Calculated properties

| formula | system | theory | remark | activation barrier (from the adsorbed state) [eV] |
|---|---|---|---|---|
| amorphous SiO2 with 4.1 OH per nm² | reaction O-H* + MoCl5 → O-MoCl4* + HCl at a full inhibitor layer of tris(dimethylamino)(methyl)silane (bound by SiMe(NMe2)3 + H* → SiC5H15N2* + C2H7N; 1.4 per nm²), 1.45 nm² cell | HSE06-D3(BJ)//r2SCAN+rVV10 | not checked against measurements; from a constrained structure, not a true saddle; its electronic state is in doubt; one patch of a glass that a learned potential made; the adsorbed precursor is ionized, so this holds only at about one per cell; the slab has a lower form | 0.62 |